Calculated properties

Within rev-vdW-DF2, Si3H8* → SiH3SiH2* + SiH3* on tetragonal MoSi2(112) (Si-terminated) with 5.6 I/nm² preadsorbed (A = 1.24 nm²) (remark: not checked against measurements; the surface itself rearranges; the layer rearranges into a higher form than its reference, and a lower one may exist; the search may have missed a lower arrangement of the layer) is found to have an energy of reaction with all species adsorbed separately of 0.07 eV.
P42/nmc-phase HfO2 whose cation sites are 6.25% Mg and whose O sites are 3.12% vacant, the vacancies compensating the dopant (film constrained in plane to the (111) net of the polar phase, biaxially strained by +2%, own lowest-energy orientation, alloy modeled by one Hf30Mg2O62 SQS) was studied in DFT (PBEsol) (remark: the same calculation in r2SCAN+rVV10 missed its lab check; the tetragonal cell is distorted, and is tetragonal only on average), where its relative energy (polar Pca2_1 film = 0) equals -1.9 meV per formula unit.
CH3CHOH adsorbed on Ru(0001) precovered with 0.6 cymene per nm² (1.59 nm² cell, cymene: p-cymene) was studied in RPBE//rev-vdW-DF2 (remark: the same calculation in rev-vdW-DF2 missed its lab check on clean surfaces), where its reaction energy to form it from the gases CH4, H2O and H2 equals 2.59 eV.
Within rev-vdW-DF2, atomic P on the Si-terminated NbSi2(10-12) surface (1.0 P atoms/nm², most stable site) is found to have a largest atomic displacement in the host lattice of 0.61 Å and a host-lattice strain energy of 0.46 eV.